MnS2O6F2 (space group P-3), neutral Mn-on-S antisite, 33-atom cell by hybrid DFT (HSE06) -> calculated largest spacing between adjacent energy levels near the Fermi level 1.467 eV, calculated gap between the highest occupied and lowest unoccupied levels 0.667 eV, total spin moment per cell 16 μB, largest atomic spin magnetic moment 4.427 μB
Mg6NSi2 (space group Fm-3m), Cd on the Mg site (Cd(Mg)), 1 out of 48 by r²SCAN+rVV10 -> energy of substitution 1.0 eV
La3Pd (space group Pnma), (100) surface, 7.2 Å film by r²SCAN+SOC -> work function φ 2.9 eV
GeS (space group Amm2) by hybrid DFT (HSE06) -> density of states N(E) averaged over approximately E_F ± 0.4 eV 0.038 states/eV per atom
FeNiPt2 (space group P4/mmm), vanadium on the Pt site, 1 out of 16 by DFT (r2SCAN) (remark: doubtful) -> density of states N(E) averaged over approximately E_F ± 0.4 eV 0.630 states/eV per atom, spin polarization around the Fermi energy -54.11 %, total spin moment per cell 36.96 μB, largest atomic spin magnetic moment 3.478 μB
CdHg3S2Te2 (space group R3m) by DFT-PBEsol (remark: without LO-TO splitting) -> highest phonon wavenumber at q = 0 (without LO–TO splitting) 264 1/cm
CoHf5Ru4 (space group P4/mmm), (101) surface plane, 12.5 Å thick by HISS -> density of states N(E) averaged over approximately E_F ± 0.2 eV 0.189 states/eV per atom
NbCoNiAl (space group F-43m), neutral Al-on-Ni antisite, 32-atom cell by DFT-PBEsol -> density of states N(E) averaged over approximately E_F ± 0.4 eV 0.889 states/eV per atom, spin polarization around the Fermi energy -10.35 %, largest atomic spin magnetic moment 0.366 μB
Ge3Sc5 (space group P63/mcm), Na on the Ge site (Na(Ge)), 1 out of 12 by GAM -> energy of substitution 3.8 eV
Hf3Ge (space group P1), neutral Ge vacancy, 32-atom cell, Ge-rich by DFT-PBEsol -> defect formation enthalpy ΔH_f 3.9 eV
CoGe2IrLa (space group I-4m2) by N12 -> density of states N(E) averaged over approximately E_F ± 0.4 eV 0.671 states/eV per atom
MgNY2 (space group P63/mmc), neutral Y-on-Mg antisite (Y(Mg)), 32 atoms per supercell by DFT (r2SCAN) -> mean radial shift ⟨Δr⟩ of the defect's first neighbours (negative if inward) 0.007 Å, maximum host-atom displacement Δr_max 0.043 Å
Ir3V (space group Pm-3m), As on the Ir site (As(Ir)), 1 out of 24 by r²SCAN+SOC -> density of states N(E) averaged over approximately E_F ± 0.4 eV 0.693 states/eV per atom
P5Sb (space group P21/m), (001) surface plane, 16.3 Å thick by SG4 (remark: doubtful: it includes the strain energy of another functional's geometry) -> specific surface energy 0.4 J m-2
BaGa4SrTe8 (space group C222) by DFT (r2SCAN) -> polycrystalline transverse sound velocity 1.688 km/s, Debye temperature Θ_D from the average sound velocity 170.6 K
PtSrZn (space group P-62m) by hybrid DFT (HSE06) (remark: doubtful: it includes the strain energy of another functional's geometry) -> formation enthalpy -0.7 eV atom⁻¹
Cs2SnBr4I2 (space group I4/mmm), neutral Br vacancy, 36-atom cell, from the pure elements by PET-OMAD-S (machine-learned potential) -> defect formation enthalpy ΔH_f 1.3 eV
Ga2LaSr (space group P21/m), (010) surface plane, 4.3 Å thick by hybrid DFT (HSE06) (remark: doubtful: it includes the strain energy of another functional's geometry) -> specific surface energy 0.8 J m-2
AgPd4Sr (space group F-43m) by AM05 -> formation enthalpy -0.3 eV atom⁻¹
Ba2BiCu3O6 (space group P4/mmm), (101) surface plane, 11.0 Å thick by DFT (LDA) -> work function φ 3.8 eV
Zr3Al2O (space group P4132), Cl substituting for O, 1 in 4 by OFR2 -> density of states N(E) averaged over approximately E_F ± 0.4 eV 0.461 states/eV per atom
AlLa9Sn2 (space group P4/mmm), neutral Al-on-La antisite (Al(La)) (site 1 of 4), relative to the pure elements, supercell of 24 atoms by PET-OMAD-S (machine-learned potential) -> defect formation enthalpy ΔH_f -0.6 eV
Rh3CuGa4 (space group P4/mmm) by DFT-PBEsol -> density of states N(E) averaged over approximately E_F ± 0.4 eV 0.352 states/eV per atom
CdNbVO6 (space group Amm2) by WC (remark: doubtful: it includes the strain energy of another functional's geometry) -> ΔH_mix relative to CdV2O6 (Amm2) and CdNb2O6 (Amm2) -1.527 meV per atom